Computed values

Mg6 S1 Se5 (space group C2/m) by Boltzmann equation in the hybrid HSE06 → anisotropy factor κ_lat(max)/κ_lat(min) at T = 300 K from the BTE with the HSE06 hybrid functional 1.42, lattice thermal conductivity along the least conductive direction at 300 K (BTE, HSE06) 3.54 W/mK, mean relative phonon linewidth at 300 K (HSE06) 3.5 %, orientationally averaged κph at T = 300 K from the BTE with HSE06 force constants 4.29 W/mK
Fe1 Li4 Ni3 O16 P4 (space group Pm) by Boltzmann equation in the hybrid HSE06 (remark: without scattering by spins) → anisotropy factor κ_lat(max)/κ_lat(min) at T = 300 K from the BTE with the HSE06 hybrid functional 1.32, lattice thermal conductivity along the least conductive direction at 300 K (BTE, HSE06) 3.14 W/mK, average lattice thermal conductivity at 300 K (HSE06) 3.65 W/mK
O4 Sn1 V1 (space group Cmmm) by Boltzmann equation in the hybrid HSE06 (remark: without scattering by spins) → anisotropy factor κ_lat(max)/κ_lat(min) at T = 300 K from the BTE with the HSE06 hybrid functional 1.86, lattice thermal conductivity along the least conductive direction at 300 K (BTE, HSE06) 12.94 W/mK, average lattice thermal conductivity at 300 K (HSE06) 18.5 W/mK
ZrVO4 (space group P2/c) by Boltzmann equation in the hybrid HSE06 (remark: without scattering by spins) → anisotropy factor κ_lat(max)/κ_lat(min) at T = 300 K from the BTE with the HSE06 hybrid functional 1.78, lattice thermal conductivity along the least conductive direction at 300 K (BTE, HSE06) 5.75 W/mK, average lattice thermal conductivity at 300 K (HSE06) 8.29 W/mK
CuV2O6 (space group P-1) by Boltzmann equation in the hybrid HSE06 (remark: without scattering by spins) → anisotropy factor κ_lat(max)/κ_lat(min) at T = 300 K from the BTE with the HSE06 hybrid functional 2.48, lattice thermal conductivity along the least conductive direction at 300 K (BTE, HSE06) 2.33 W/mK, orientationally averaged κph at T = 300 K from the BTE with HSE06 force constants 4.12 W/mK
Cr1 O6 Sb1 Ti1 (space group P42nm) by Boltzmann equation in the hybrid HSE06 (remark: without scattering by spins) → anisotropy factor κ_lat(max)/κ_lat(min) at T = 300 K from the BTE with the HSE06 hybrid functional 1.11, lattice thermal conductivity along the least conductive direction at 300 K (BTE, HSE06) 19.60 W/mK, orientationally averaged κph at T = 300 K from the BTE with HSE06 force constants 20.35 W/mK, average lattice thermal conductivity at 300 K for a grain size of 50 nm (HSE06) 8.6 W/mK
HgS (mercury sulfide) (space group P63mc) by Boltzmann equation in the hybrid HSE06 (remark: k-mesh untested) → anisotropy factor κ_lat(max)/κ_lat(min) at T = 300 K from the BTE with the HSE06 hybrid functional 1.22, smallest principal value of the lattice thermal conductivity tensor at 300 K (HSE06) 1.66 W/mK, orientationally averaged κph at T = 300 K from the BTE with HSE06 force constants 1.78 W/mK
Au3 Sb4 Tm3 (space group I-43d) by Boltzmann equation in the hybrid HSE06 → anisotropy factor κ_lat(max)/κ_lat(min) at T = 300 K from the BTE with the HSE06 hybrid functional 1.00, lattice thermal conductivity along the least conductive direction at 300 K (BTE, HSE06) 1.29 W/mK, mean relative phonon linewidth at 300 K (HSE06) 1.5 %, orientationally averaged κph at T = 300 K from the BTE with HSE06 force constants 1.29 W/mK
W2O4(PO4) (space group P212121) by Boltzmann equation in the hybrid HSE06 (remark: without scattering by electrons; metallic, and in good metals electrons carry most of the heat; the lattice part leaves out scattering by electrons, so may be too high) → anisotropy factor κ_lat(max)/κ_lat(min) at T = 300 K from the BTE with the HSE06 hybrid functional 1.62, lattice thermal conductivity along the least conductive direction at 300 K (BTE, HSE06) 2.93 W/mK, average lattice thermal conductivity at 300 K (HSE06) 3.67 W/mK
Nd2 Sn1 Te1 (space group I41/amd) by Boltzmann equation in the hybrid HSE06 (remark: without scattering by electrons; metallic, and in good metals electrons carry most of the heat; the lattice part leaves out scattering by electrons, so may be too high) → anisotropy factor κ_lat(max)/κ_lat(min) at T = 300 K from the BTE with the HSE06 hybrid functional 1.32, lattice thermal conductivity along the least conductive direction at 300 K (BTE, HSE06) 15.45 W/mK, average lattice thermal conductivity at 300 K (HSE06) 18.8 W/mK
In5 Sb3 Sn1 Te1 (space group P1) by Boltzmann equation in the hybrid HSE06 (remark: k-mesh untested) → anisotropy factor κ_lat(max)/κ_lat(min) at T = 300 K from the BTE with the HSE06 hybrid functional 1.02, lattice thermal conductivity along the least conductive direction at 300 K (BTE, HSE06) 5.88 W/mK, orientationally averaged κph at T = 300 K from the BTE with HSE06 force constants 5.94 W/mK, average lattice thermal conductivity at 300 K for a grain size of 20 nm (HSE06) 1.4 W/mK
Sn2 Te3 (space group R-3m) by Boltzmann equation in the hybrid HSE06+D3 (remark: without scattering by electrons; metallic, and in good metals electrons carry most of the heat; the lattice part leaves out scattering by electrons, so may be too high) → anisotropy factor κ_lat(max)/κ_lat(min) at T = 300 K from the BTE with the HSE06 hybrid functional 1.47, smallest principal value of the lattice thermal conductivity tensor at 300 K (HSE06) 1.82 W/mK, orientationally averaged κph at T = 300 K from the BTE with HSE06 force constants 2.39 W/mK